Calculated properties

O vacancy with 2 N in place of 2 O beside it near the interface of orthorhombic Hf0.5Zr0.5O2(100) on amorphous Al2O3, in the amorphous Al2O3, 0.0 Å away from interface 1 by HISS (remark: one site in one model; involves a charge at which two N have bonded as N2 or its anion; includes a wider rearrangement of the stack; the same calculation in HSE06 missed its lab check) -> transition level above valence band of orthorhombic Hf0.5Zr0.5O2 (+4/+2) 2.91 eV